First-principles data

crystal, space group, system, functional, result
iron bromide (FeBr2), -, two-dimensional (2D) nanosheet, RPBE, density of states within about 0.2 eV of the Fermi level 1.064 states/eV per atom; spin polarisation near the Fermi level -100 %; largest spin moment on one atom 3.423 μB
titanium niobium nitride (Ti2NbN3), I4/mmm, (001)-plane biaxial strain: +1.5%, r2SCAN meta-GGA, lattice constant a 3.093 Å; lattice constant c 12.80 Å; density 6.253 g/cm³; mean distance to the nearest neighbour 2.104 Å; shortest distance from Nb to its first shell of neighbours 2.171 Å; longest distance from Nb to its first shell of neighbours 2.187 Å
GeZn3O4, P4/mmm, -, r2SCAN meta-GGA, volume 10.7 Å³ per atom
SrNbSbS6, P312, +3% uniaxial strain along [0001], optB86b-vdW, volume 25.8 Å³ per atom
AlCu intermetallic, Pmmn, "under biaxial strain of +3.6% in the (010) plane, other dimensions fixed", GGA-PBE, mean distance to the nearest neighbour 2.617 Å; shortest distance from Al to its first shell of neighbours 2.617 Å; longest distance from Al to its first shell of neighbours 2.980 Å
CaHgIn10 intermetallic, P6/mmm, -, GGA-PBE, density of states within about 0.4 eV of the Fermi level 0.516 states/eV per atom
Mo2RuCuAl8 intermetallic, Pmm2, (001)-plane biaxial strain: +2%, PET-OMAD-S (machine-learned potential), volume 18.1 Å³ per atom
Ba2TiSnO6, P4/mmm, -2.4% uniaxial strain along [001], r2SCAN meta-GGA, volume 13.3 Å³ per atom
silver copper oxide (AgCuO4), Imma, uniaxially strained by +1% along [010], GGA-PBE, magnetic moment 0.04 μB per atom
In2AlP2Sb, Imm2, -1% biaxial strain in the (001) plane, WC, "energy relative to the unstrained cell 1.446 meV/atom; mean in-plane stress, positive in tension -0.879 GPa"
ordered MgS0.5Se0.5, P3m1, -, r2SCAN meta-GGA, volume 24.4 Å³ per atom
Rb2TeO3, C2/m, -1% biaxial strain in the (010) plane, PBE+D4, calculated smallest direct gap 3.640 eV